Simulation summary

bare monoclinic-phase HfO2 (001) substrate, surface Hf atom (bonded to 4 O, and to C and F of the adsorbate; 0.8 Å below the adsorbate-free surface's top heavy atom) beside intact adsorbed hexafluorobutadiene, coverage 0.95 per nm² | r2SCAN on r2SCAN+rVV10 geometries (remark: the surface is metastable, as it has a lower form; at best metastable, as a reacted form is lower; a bond of the surface opens) | ground-state q_Bader(Hf) 2.52 e | QTAIM charge of Hf in the presence of the core hole, including the hole's charge 2.63 e